First-principles data

## AuAgCuIn (P3m1)
SevenNet-0 (machine-learned potential) results
isotropic shear modulus μ (Hill approximation): 12.96 GPa
polycrystalline Young's modulus (Hill): 36.96 GPa
elastic stiffness constant C11: 92.94 GPa
elastic stiffness constant C12: 77.82 GPa
elastic stiffness constant C13: 71.77 GPa
elastic stiffness constant C33: 125.0 GPa

## intermetallic Pt2Zn3Sn2 (P6_3/mmc), Al_{Zn} center (9-fold site), site fraction 1/18
r²SCAN results
lattice parameter a: 4.333 Å
c-axis length: 15.63 Å
⟨d⟩ from the doped site to its 9 NNs: 2.711 Å
relative change in volume per atom: 0.048 %